First-principles data

Calculations on the reactant complex of the gas-phase ligand exchange Pt(MeCp)(CH3)3 + AlH3 → PtH(CH3)3 + AlH2(MeCp) (singlet state) with ωB97X-D3(BJ) yield a S_rel (298 K, 1 bar, separated reactants as zero) of -183.5 J/(mol K), a d(Pt–Al) of the additional bond between the reactants of 2.85 Å, a Pt-Al Mayer bond order (extra bond between the reactants) of 0.22 and a Σq_Hirshfeld (atoms of reactant 1) of 0.32 e.

Calculations on CH2CH* → C2H2* + H* on Ru(0001) with harmonic transition-state theory on rev-vdW-DF2 (remark: this method missed its lab check on barriers) yield a log10 of the rate constant of the forward reaction in s⁻¹ at 200 °C of 9.8, a log10 of the rate constant of the forward reaction in s⁻¹ at 300 °C of 10.4, a log10 of the rate constant of the forward reaction in s⁻¹ at 400 °C of 10.8 and a lg(k_rev/s⁻¹) at 300 °C, site-normalised, unit coverages of 4.7.

Calculations on the reaction AsH3(g) + Cl* → AsH2* + HCl(g) (exchange with a surface group; the molecule's H atom bonds to the surface group's Cl atom, and the rest of the molecule stays on the surface) at a surface In atom on otherwise clean InP(001)-2×4 with mixed dimers (a neighbouring P bears H, 2.77 nm² cell) with r2SCAN+rVV10 yield a ΔZPE‡ (transition state minus adsorbed state) of -0.06 eV, a difference in zero-point energy between the transition state and the separated reactants of -0.02 eV, a zero-point energy correction to the adsorption energy before reaction of 0.04 eV and a change in the reaction energy on including ZPE, for separated reactants going to separated products of -0.03 eV.

Calculations on tetrakis(ethylmethylamido)hafnium adsorbed on a full inhibitor layer of butylphosphonic acid (bound by BuPO3H2 → PC4H10O3* + ½ H2; 5.4 per nm²), less one molecule per cell, on Cu (111), bare (1.48 nm² supercell) with transition-state theory on optB88-vdW//r2SCAN+rVV10 (remark: not checked against measurements; the reference layer relaxed to a lower form; with estimated vibrations) yield a log10 of the rate coefficient for molecular desorption in s⁻¹ at 150 °C of 11.5.

With rev-vdW-DF2, we obtain for the reaction Al(CH3CH(CH2)CH3)3* + TiF4* → Al(CH3CH(CH2)CH3)3F* + TiF3* on Al-terminated γ-TiAl(110) (remark: this method puts whole depositions too far uphill) a reaction energy at infinite separation of the adsorbed species of 0.25 eV.

Calculations on Ni in place of one Si atom in the top plane of the Si-terminated Mo3Si(110) surface with r2SCAN+rVV10 on rescaled rev-vdW-DF2 geometries (remark: the same calculation in rev-vdW-DF2 missed its lab check on pure metals) yield a formation energy of substitutional Ni with respect to elemental solid Si and ferromagnetic bulk Ni of 2.19 eV and an energy of segregation from the corresponding site 3.2 Å deep to this site (negative if favorable) of 0.95 eV.

With PBE0-D3(BJ)//ωB97X-D3(BJ), we obtain for the gas-phase dissociation SnCp(OH) → SnCp + OH (remark: not checked against measurements) a bond dissociation energy at 0 K of 3.90 eV.

With HSE06-D3(BJ)//r2SCAN+rVV10, we obtain for the reaction Si-H* + Si2Cl6 → Si-Cl* + SiH(SiCl3)Cl2 (ligand's swap with surface hydrogen; SiCl3 = trichlorosilyl) on Si(100)-(2×1) with a monolayer of hydrogen (one H on every dimerized Si) (1.18 nm² supercell) (remark: its k-points omit Γ, so the gap may be too wide) a calculated thin-slab band gap with surface states for the starting surface of 2.12 eV, a highest occupied orbital energy E_HOMO of the unreacted slab (vacuum level at zero) of -5.50 eV, an E_LUMO − E_vac of the slab before reaction of -3.38 eV, a calculated HOMO–LUMO gap of the thin slab at the TS (including surface states) of 1.94 eV, a calculated thin-slab band gap including surface states after the reaction and removal of any gaseous product of 2.10 eV and a slab HOMO energy vs. vacuum after reaction (any gas-phase product removed) of -5.72 eV.

With DFT-r2SCAN, we obtain for the IDB* configuration of the (11-20) inversion domain boundary in CdSe (No. 186) (laterally translated relative to the ideal structure, repeat distance of 30 Å) (remark: not checked against measurements; a shift away from the gap comes only from the repetition) a calculated band gap reduction of -0.016 eV, a valence-band offset relative to the perfect crystal (positive when the edge is higher) of 0.005 eV and a CBM shift relative to the perfect crystal of 0.021 eV.

With r2SCAN with semicore states, we obtain for an In atom (bonded to 6 O at 2.16 to 2.35 Å) in indium zinc oxide (amorphous, 5 In per 1 Zn) (undefected host, quenched structure no. 2) (remark: such values missed their lab check, which had only other elements; a learned potential made the glass) a ¹¹⁵In nuclear quadrupole coupling constant (C_Q) of 158 MHz.

With ωB97X-D3(BJ), we obtain for an intermediate in the gas-phase ligand-exchange reaction ZrCl4 + AlH(CH3)2 → ZrHCl3 + Al(CH3)2Cl (singlet state, old and new bonds both present) a zirconium–chlorine distance for the bond that the reaction cleaves of 2.64 Å, a Mayer bond order for the zirconium–chlorine bond that undergoes cleavage in the reaction of 0.48, an aluminum–hydrogen distance for the bond that the reaction cleaves of 1.67 Å, a Mayer bond order for the aluminum–hydrogen bond that undergoes cleavage in the reaction of 0.51, a r_Zr–H (bond formed during the reaction) of 2.06 Å and a Mayer bond order (MBO) of the Zr–H bond created during the reaction of 0.43.

Calculations on an O atom (bonded to 2 In and 1 Ga; 2.51 Å from the defect) at interstitial H (charge -1; as H on metal; nearest metals In at 1.9 Å, In at 2.0 Å, Ga at 2.8 Å, Ga at 3.0 Å and In at 3.3 Å) in amorphous In-Ga-Zn-O (In:Ga:Zn = 2:2:1) with DFT-r2SCAN (remark: such values missed their lab check; a learned potential made the glass; usually not the lowest form at this charge) yield a ¹⁷O quadrupole coupling constant (C_Q) of 5.28 MHz and a quadrupole asymmetry parameter η of 0.07.

With r2SCAN on r2SCAN+rVV10 geometries, we obtain for 2H-WSe2 (space group P63/mmc) with As replacing 1% of the Se atoms (3.2×10²⁰ cm⁻³) (periodically doped bulk layered solid, neutral dopants, cell held at the pristine r2SCAN+rVV10 size and shape, no spin-orbit interaction) (remark: the same calculation in HSE06 missed its lab check) an optical effective mass m*_opt (undoped host, rigid bands, same hole concentration) of 0.855 m0 and an unscreened ħω_p (undoped host, rigid bands, same hole concentration) of 0.721 eV.

With B3LYP-D4/C-PCM with no outer waters, we obtain for the [MoO3Cl]⁻ anion in water (tetrahedral shape, 2S + 1 = 1) a ZPVE of 25.9 kJ/mol and a molybdenum coordination number (CN) of 4.

With HSE06 ΔSCF on r2SCAN+rVV10 geometries, we obtain for a C atom (in a molecule with no bond to the surface; bonded to 3 H and C) of intact adsorbed EtCOOH on amorphous SiO2 with 4.1 OH per nm² (coverage 0.69 per nm²) (remark: not checked against measurements; one small patch, and a learned potential made the glass; the surface is metastable, as it has a lower form) a core-level C 1s binding-energy shift (relative to C bonded to 3 H and C in gaseous EtCOOH) of -0.97 eV.

Calculations on polar orthorhombic (Pca21) HfO2 with Lu on 6.25% of the cation sites and Ta on 6.25% of the cation sites (stress-free, one quasi-random Hf28Lu2Ta2O64 cell, single domain, axis 1 the long one and 3 along the polarization as counted from fluorite) with DFT-PBEsol (remark: not checked against measurements) yield an elastic stiffness C11 of 383 GPa, an elastic stiffness C22 of 393 GPa, an elastic stiffness C33 of 382 GPa, an elastic stiffness C23 of 130 GPa, an elastic stiffness C13 of 117 GPa and an elastic stiffness C12 of 150 GPa.